First-principles data

Formula & Case & Method & Remark & log10 of the equilibrium fractional coverage by the intact molecule at 250 °C, ignoring reactions \\
\hline
chlorinated monoclinic HfO2(-111), with 2.3 terminal Cl and 6.9 bridging Cl per nm² & tricarbonyl(2,3-dimethylbutadiene)ruthenium adsorbed, 1.31 nm² cell, gas at 10 Pa & transition-state theory on ωB97M-V//r2SCAN+rVV10 & not checked against measurements; includes the strain of a crowded layer & -8.3 \\